RPBE gives high-Σ asymmetric grain boundary in fcc Rh (Σ75, 52.2°, planes (3 -4 0)/(2 -11 10)) with interstitial O (site ranked 20 of 164 from the most stable by a learned potential, 0.92 solute atoms per nm²) (remark: not checked against measurements; the solute changed the boundary's structure) a solute energy relative to that at its most favourable site in bulk Rh (negative values indicate a segregation tendency) of -1.25 eV.